Simulation summary

r2SCAN on HSE06 geometries gives Mo on Al's site in wurtzite AlN [P63mc] (charge 0, spin 1/2, about Cs symmetry, nucleus: Al with 4 N at 1.87 to 1.91 Å, 2.84 Å from the atom with the most spin, mean of 2 alike) (remark: the ground state is unsure) a ²⁷Al nuclear quadrupole coupling constant (NQCC) of -3.44 MHz and a Voronoi spin population of the atom of 0.011 electrons.
hybrid DFT (HSE06) gives the Hf_Al defect in theta-aluminium oxide (charge 0, spin 1/2, on the Al site with 6 O at a mean 1.93 Å, about Cs symmetry, nucleus: Al with 6 O at 1.81 to 1.99 Å, 3.05 Å from the atom with the most spin, mean of 2 alike) a ²⁷Al nuclear quadrupole coupling constant (NQCC) of -4.93 MHz, a η_Q of 0.60, a Voronoi spin population of the atom of 0.010 electrons, a s-orbital spin population in the atom's PAW sphere of 0.007 electrons, a spin-up minus spin-down p occupation in the atom's PAW sphere of 0.003 electrons and a d-orbital spin population in the atom's PAW sphere of 0.002 electrons.